DFT-LDA run on hexagonal-diamond Ge, (11-20) slab, film thickness: 10.0 Å, termination: H finished: ionization potential = 4.53 eV
HSE06@PBE run on InGa3Te2Se2 (space group P3m1), V_Se^{×} center (site 2 of 2), 32-atom supercell (remark: doubtful: the cell, or its vacuum, may be too small for this result) finished: calculated largest Eg near the Fermi energy = 0.778 eV, calculated ε(lowest unoccupied) − ε(highest occupied) = 0.778 eV
DFT (PBE) run on InScO3 (space group C2/m) finished: average volume per atom = 13.1 A^3/atom
PET-MAD-S 1.6 (machine-learned potential) run on Nb4As3N (space group C2) finished: ω_max(Γ) of the simulation cell = 429.4 1/cm